{"compound": "La3Ru", "space_group": "Pnma", "system": "Zr substituting for La (site 1 of 2), 4.17% Zr", "method": "HSE06 hybrid DFT", "D(E) averaged from about 0.4 eV below to about 0.4 eV above EF [states/eV per atom]": 0.892}
{"compound": "TaWMo3N5", "space_group": "P3m1", "system": "Ti substituting for W, 1 in 4", "method": "DFT (PBEsol)", "D(E) averaged from about 0.4 eV below to about 0.4 eV above EF [states/eV per atom]": 0.457}
{"compound": "Sc4SnC2Se", "space_group": "P-6m2", "system": "neutral Sc vacancy (site 1 of 2), 32-atom cell", "method": "r2SCAN meta-GGA", "D(E) averaged from about 0.4 eV below to about 0.4 eV above EF [states/eV per atom]": 0.356}
{"compound": "YMnPt6", "space_group": "P4/mmm", "method": "HSE12", "D(E) averaged from about 0.4 eV below to about 0.4 eV above EF [states/eV per atom]": 0.397, "spin polarisation near the Fermi level [%]": -10.84, "largest single-site spin moment (m_max) [μB]": 4.451}
{"compound": "tetragonal Pt₅MnP", "space_group": "P4/mmm, #123", "system": "neutral N at an interstitial site, 28 atoms/cell", "method": "DFT (PBEsol)", "D(E) averaged from about 0.4 eV below to about 0.4 eV above EF [states/eV per atom]": 0.426, "spin polarisation near the Fermi level [%]": 17.81, "total spin magnetic moment of the cell [μB]": 17.12, "largest single-site spin moment (m_max) [μB]": 3.912}
{"compound": "hexagonal AlNi₂Nb", "space_group": "P6₃/mmc, #194", "system": "neutral vacancy on the Al sublattice, 32 atoms/cell", "method": "r2SCAN meta-GGA", "D(E) averaged from about 0.4 eV below to about 0.4 eV above EF [states/eV per atom]": 0.590}
{"compound": "orthorhombic AlRu₂La₂", "space_group": "Immm, #71", "method": "HSE06 hybrid DFT", "D(E) averaged from about 0.4 eV below to about 0.4 eV above EF [states/eV per atom]": 0.493}
{"compound": "rhombohedral FeV₃Nb₂", "space_group": "R3̄m, #166", "system": "Os-on-Fe substitution, 1 of 4 replaced", "method": "r2SCAN meta-GGA", "D(E) averaged from about 0.4 eV below to about 0.4 eV above EF [states/eV per atom]": 0.919}
{"compound": "tetragonal Ga₂YLa", "space_group": "P4/mmm, #123", "system": "neutral antisite Y on the Ga sublattice, 32 atoms/cell", "method": "DFT (PBEsol)", "D(E) averaged from about 0.4 eV below to about 0.4 eV above EF [states/eV per atom]": 0.726}
{"compound": "cubic NiPdScMg", "space_group": "F4̄3m, #216", "system": "neutral vacancy on the Mg sublattice, 32 atoms/cell", "method": "DFT (PBEsol)", "D(E) averaged from about 0.4 eV below to about 0.4 eV above EF [states/eV per atom]": 0.615}
{"compound": "trigonal V₁₅ZrC₈S₈", "space_group": "P3m1, #156", "method": "DFT (PBEsol)", "D(E) averaged from about 0.4 eV below to about 0.4 eV above EF [states/eV per atom]": 0.683}
{"compound": "hexagonal Rh₃ZrGe₂", "space_group": "P6₃/mmc, #194", "system": "Si-on-Ge substitution, 1 of 12 replaced", "method": "SCAN", "D(E) averaged from about 0.4 eV below to about 0.4 eV above EF [states/eV per atom]": 0.303}
{"compound": "LaTa4O12", "space_group": "Im-3m", "system": "Nb substituting for Ta, 1 in 8", "method": "MS-B86bl", "D(E) averaged from about 0.4 eV below to about 0.4 eV above EF [states/eV per atom]": 0.381}
{"compound": "hexagonal Al₃Au₂Y₃", "space_group": "P6̄2m, #189", "system": "Pt-on-Au substitution, 16.7% Pt substitution", "method": "DFT-LDA", "D(E) averaged from about 0.4 eV below to about 0.4 eV above EF [states/eV per atom]": 0.647}
{"compound": "tetragonal CuBa₂HgO₄", "space_group": "P4/mmm, #123", "system": "Au-on-Cu substitution, 1 of 4 replaced", "method": "r2SCAN meta-GGA", "D(E) averaged from about 0.4 eV below to about 0.4 eV above EF [states/eV per atom]": 0.108}
{"compound": "rhombohedral Sc₃CF₃", "space_group": "R3̄, #148", "method": "rVV10", "D(E) averaged from about 0.4 eV below to about 0.4 eV above EF [states/eV per atom]": 0.406, "modulus of rigidity (Hill average) [GPa]": 43.28, "E_Hill [GPa]": 108.1, "c11 [GPa]": 190.3, "c12 [GPa]": 65.54, "c13 [GPa]": 56.73}